Computed values

Crystal	Symmetry	System	Functional	Result
Sn2TiS6	P-31m	Sb_Sn center, 25% Sb substitution	r2SCAN+D3(BJ)	unit-cell edge length a 6.252 Å; lattice constant c 5.846 Å; average distance from the dopant site to its 6 nearest neighbors 2.562 Å; relative variation of the volume per atom 0.039 %
α-ZrI2	P21/m	sheet, 1 layer	HSE06+D3	E_vac − E_CBM 3.60 eV